Simulation summary

## NiCu5 (P-3m1), (11-20) surface, 6.3 Å film
WC results
remark: doubtful: it includes the strain energy of another functional's geometry
γ_surf: 2.39 J/m²

## intermetallic Mg₄RhPd₂Au (R3̄m), neutral Au vacancy defect, 32-atom cell
rMS-RPBEl results
DOS within ~0.4 eV of E_F: 0.366 states/eV per atom

## scandium cobalt telluride Sc₅Co₂Te (Fmmm)
r2SCAN meta-GGA results
DOS within ~0.4 eV of E_F: 0.876 states/eV per atom

## Ta4V2Si5 (C2/c), Ge substituting for Si (next to 3 Si, 5 Ta and 2 V), 1 in 20
DFT (PBEsol) results
DOS within ~0.4 eV of E_F: 0.546 states/eV per atom

## ordered Cs₀.₆Rb₀.₄I (100) surface (C2/m), 22.9 Å film
HSE06 hybrid DFT results
γ_surf: 0.20 J/m²

## Pt5S4Se5Te (P3m1), neutral Pt vacancy (site 2 of 5), 45-atom cell
r²SCAN+D3(BJ) results
average nearest-neighbor outward relaxation at the defect site: 0.165 Å
maximum displacement of a host atom from its unrelaxed position: 0.335 Å

## LaZnSbO (R3̄m), neutral O vacancy defect, 32-atom cell, from the pure elements
DFT (PBEsol) results
defect formation enthalpy ΔH_f: 6.00 eV

## intermetallic AgCu₂ (C2/m), substitutional Au impurity at the Ag site (13-fold site), 1 in 12
DFT (PBEsol) results
DOS within ~0.4 eV of E_F: 0.301 states/eV per atom

## intermetallic TaNb₂Mo₄W₄ (C2/m)
HSE06 hybrid DFT results
DOS within ~0.4 eV of E_F: 0.363 states/eV per atom

## intermetallic La₈IrPt₅ (I4̄), neutral La vacancy defect (next to 3 Pt), 28-atom cell, from the pure elements
r2SCAN meta-GGA results
defect formation enthalpy ΔH_f: 2.06 eV

## intermetallic HfCu₄Al (F4̄3m)
r2SCAN meta-GGA results
DOS within ~0.4 eV of E_F: 0.413 states/eV per atom

## Sc₅CN₄ (I4/m)
TM results
DOS within ~0.2 eV of E_F: 0.303 states/eV per atom

## titanium vanadium palladium silicide Ti₃VPdSi₃ (Pm), neutral Pd vacancy defect, 32-atom cell
HSE06 hybrid DFT results
DOS within ~0.4 eV of E_F: 0.508 states/eV per atom

## cadmium tin antimonide CdSnSb₂, slab cut parallel to the (110) plane, about 14 Å thick, with Bi for the outermost Sb
HSE06 hybrid DFT results
calculated lowest direct bandgap: 0.944 eV

## intermetallic CaMg₃Cu₃ (P6₃/m)
DFT (PBEsol) results
lowest optical phonon frequency at Γ (imaginary shown as negative): 52.66 cm-1

## Cs2Hg2Br2ICl3 (Pm)
DFT (PBEsol) results
cell volume per atom: 40.3 Å³ per atom

## yttrium tungsten nitride YWN₃ (Ama2), (010) surface plane, 7.2 Å film
optPBE-vdW results
remark: doubtful: it includes the strain energy of another functional's geometry
γ_surf: 1.18 J/m²

## HgZn4SeTe4 (R3m)
r2SCAN meta-GGA results
E_form: -0.51 eV per atom

## intermetallic Sr₃Cu₂In₄ (110) surface (C2/m), 12.9 Å film
r2SCAN meta-GGA results
remark: doubtful: the cells may differ in a second way, such as a distortion that only some of them made, so their differences needn't come from the stated change
E_vac − E_F: 3.30 eV

## InAl₃PAs₃ (P3m1), neutral As vacancy defect (site 4 of 6), 48-atom cell
DFT (PBEsol) results
remark: doubtful
total spin moment per cell: 0.333 Bohr magnetons
largest single-site spin moment (m_max): 0.035 Bohr magnetons

## lanthanum tin oxide La₅Sn₂O₁₂ (C2/m), neutral Sn vacancy defect, 38-atom cell, from the pure elements
r2SCAN meta-GGA results
remark: doubtful: it includes the strain energy of another functional's geometry
defect formation enthalpy ΔH_f: 10.49 eV

## CaNi2P2O8 (R-3)
WC results
largest single-site spin moment (m_max): 1.592 Bohr magnetons

## tin platinum oxide SnPt₂O₆, freestanding sheet
DFT (PBEsol) results
electron affinity (EA): 5.13 eV

## intermetallic Fe₂PtPd (110) surface (P4/mmm), 9.5 Å film
HISS results
remark: doubtful: the run may have ended in a false, metastable or unconverged electronic or spin state
E_vac − E_F: 4.58 eV